Calculated properties

| Compound | Functional | Remark | Base-10 logarithm of the forward reaction rate constant in s⁻¹ at 200 °C | Base-10 logarithm of the forward reaction rate constant in s⁻¹ at 300 °C | Base-10 logarithm of the forward reaction rate constant in s⁻¹ at 400 °C | Common logarithm of the rate constant of the back reaction in s⁻¹ per site, at 300 °C and unit coverages |
|---|---|---|---|---|---|---|
| the reaction CH2CHCH* → CHCHCH* + H* on Al/Ir-terminated IrAl(110) | harmonic transition-state theory on r²SCAN+rVV10//rev-vdW-DF2 | the same calculation in rev-vdW-DF2 missed its lab check on barriers | 11.3 | 11.7 | 11.9 | 5.8 |